Calculated properties

Crystal	Space group	System	Functional	Remark	Mean atomic volume [Å3/atom]
Cd3Be2Se3Te2	R3m, #160	at 4 GPa	r2SCAN	-	20.6
Zr3In2S6 (zirconium indium sulfide)	C2/m, #12	-2.25% biaxial strain in the (010) plane	r2SCAN	-	23.0
VS2	Fd-3m	-	PBEsol	-	16.0
carbon bisulfide	P4_2/mnm, #136	-	PET-OMAD-S+D3(BJ) (machine-learned potential)	doubtful: it relaxed to a cell whose proportions differ from the given one's by over 8%	23.9